With DFT-r2SCAN, we obtain for ZnCr<sub>2</sub>TeSe<sub>3</sub> (R-3m) a largest atomic moment of 3.02 μB, a magnetisation of 0.45 T and a lead of parallel spins over the best other order of 12 meV per magnetic atom.